DFT-PBEsol predicts that Ba3V2O8 in R-3m has a lowest q = 0 optical phonon frequency ν<sub>opt</sub> (minus sign if imaginary) of 29.13 1/cm. PET-OMat-S (machine-learned potential) predicts that vuorelainenite (MnV<sub>2</sub>O<sub>4</sub>) (remark: not the ground state; without LO-TO splitting) has a maximum zone-center phonon frequency (no LO-TO splitting) of 638 1/cm. DFT-r2SCAN predicts that InGaSe<sub>2</sub> in Cc has an atomic volume of 27.5 Å^3/atom. WC predicts that La<sub>2</sub>CuSi<sub>3</sub> in P-6m2 has a D(E) averaged from about 0.2 eV below to about 0.2 eV above E<sub>F</sub> of 0.571 states/eV per atom. DFT-PBEsol predicts that CoPt<sub>2</sub>Cu in P4/mmm has a bulk modulus K of 239 GPa. r²SCAN+SOC predicts that Nb<sub>3</sub>Te<sub>4</sub> in P6<sub>3</sub>/m has a D(E) averaged from about 0.4 eV below to about 0.4 eV above E<sub>F</sub> of 0.413 states/eV per atom. DFT-PBEsol predicts that NaMg2AlS4 in I-42m (remark: without LO-TO splitting) has a maximum zone-center phonon frequency (no LO-TO splitting) of 439 1/cm. rVV10 predicts that CdGa<sub>2</sub>SiO<sub>6</sub> in P-3m1 has a c<sub>44</sub> of 21.67 GPa and an isotropic Poisson ratio (VRH) of 0.335. SOGGA11-X gives zinc-blende SiGe in F-43m (+2% biaxial strain in the (110) plane) a theoretical min. direct gap of 3.579 eV. HSE03 gives Mn<sub>2</sub>PdGe in P4/mmm a lowest q = 0 optical phonon frequency ν<sub>opt</sub> (minus sign if imaginary) of 98.01 1/cm. DFT (LDA) predicts that AlB2-type ScZn<sub>2</sub> has a formation energy from the elements of -0.40 eV per atom. AM05 predicts that InMnGaF<sub>6</sub> in P312 (under biaxial strain of +3% in the (0001) plane) has a maximum local spin moment of 4.628 μ_B, an E(ε) − E(0) of 8.565 meV atom⁻¹ and an average in-plane normal stress (+ tensile, − compressive) of 2.677 GPa.